Simulation summary

Task: estimate the r²SCAN result for Si-site O impurity at the 30-degree Shockley partial dislocation in Si (space group Fd3̄m, no. 227) (Burgers vector 1/6⟨112⟩, line along ⟨110⟩, glide plane (111), core structure: glide set, with its core atoms paired along the line, one defect per 15.4 Å of line) (remark: this method missed its lab check).
Answer: segregation energy to the dislocation for charge state 0, sign chosen so that positive means attraction 1.74 eV

Task: estimate the HSE06 on r²SCAN geometries result for Bi on As's site at the Ga core of the 30° Shockley partial in GaAs (space group F-43m) (Burgers vector 1/6⟨112⟩, line along ⟨110⟩, glide plane (111), core structure: glide set, with its core atoms paired along the line, one defect per 16.0 Å of line) (remark: the same calculation in r2SCAN missed its lab check in Si).
Answer: dislocation binding energy for a Fermi level 0.42 eV above the valence band maximum, positive if attractive 0.35 eV and dislocation binding energy for a Fermi level 1.27 eV above the valence band maximum, positive if attractive 0.35 eV

Q: What does HSE06 on r²SCAN geometries give for Ti substituting for Si at the Si core of a 90° Shockley partial in SiC (space group F4̄3m, no. 216) (Burgers vector 1/6⟨112⟩, line along ⟨110⟩, glide plane (111), core structure: glide set, with the double-period reconstruction, one defect per 12.3 Å of line) (remark: the same calculation in r2SCAN missed its lab check in Si)?
A: The dislocation binding energy for a Fermi level 0.64 eV above the valence band maximum, positive if attractive is 1.65 eV and the dislocation binding energy for a Fermi level 2.23 eV above the valence band maximum, positive if attractive is 0.82 eV.